Simulation summary

When cubic perovskite CaSnO3 (Pm-3m) is calculated with GGA-PBEsol (remark: doubtful), the hole effective mass (harmonic mean over directions) is 0.997 mₑ.

When Sr3As4 (No. 43) is calculated with GGA-PBEsol, the hole effective mass (harmonic mean over directions) is 0.900 mₑ.

When Pb2HfTiO6 (P4/mmm) is calculated with RPBE (remark: doubtful), the hole effective mass (harmonic mean over directions) is 1.736 mₑ.

When Sc2AlBN4 (Pm) is calculated with MS2, the hole effective mass (harmonic mean over directions) is 1.948 mₑ.

We ran GGA-PBE on Bi2FeAlO6 (R3) (+0.8% biaxial strain in the (11-20) plane) (remark: doubtful) and found that its hole effective mass (harmonic mean over directions) is 3.049 mₑ.

We ran GGA-PBEsol on In2Ga2P3As (No. 6) and found that its hole effective mass (harmonic mean over directions) is 0.139 mₑ.

We ran GGA-PBE on ScBi2GaO6 (R3) (on the lattice of ScBi2AlO6) (remark: doubtful) and found that its hole effective mass (harmonic mean over directions) is 4.537 mₑ.

We ran mBJ on Cd2Al3InSe8 (C2) and found that its hole effective mass (harmonic mean over directions) is 0.533 mₑ.

When ScCu3In2O6 (C2/m) (+0.8% biaxial strain in the (001) plane) is calculated with WC (remark: doubtful), the hole effective mass (harmonic mean over directions) is 2.916 mₑ.

We ran GGA-PBEsol on Ag3AsSe3 (No. 161) (+1.5% (0001) biaxial strain) and found that its hole effective mass (harmonic mean over directions) is 0.338 mₑ, its E_strained − E_unstrained is 1.583 meV/atom and its mean biaxial stress (tension positive) is 0.908 GPa.

When unstrained SnSe (orthorhombic, distorted NaCl, Pnma) is measured, the hole mass is 0.15 m_e. When beta-SnSe (+1.5% (010) biaxial strain) is calculated with LAK, the hole effective mass (harmonic mean over directions) is 0.134 mₑ.

When alpha-Al2O3 is calculated with RPBE, the hole effective mass (harmonic mean over directions) is 1.234 mₑ.

We ran DFT-LDA on W2TeO9 (No. 8) (remark: doubtful) and found that its hole effective mass (harmonic mean over directions) is 1.705 mₑ.

When B6AlSb7 (No. 146) is calculated with BLYP, the hole effective mass (harmonic mean over directions) is 0.198 mₑ.

When PbGeSi2O8 (No. 156) is calculated with PBEsol+U, the hole effective mass (harmonic mean over directions) is 2.278 mₑ.

When Na2NbBiO6 (R-3) is calculated with revPBE, the hole effective mass (harmonic mean over directions) is 3.734 mₑ.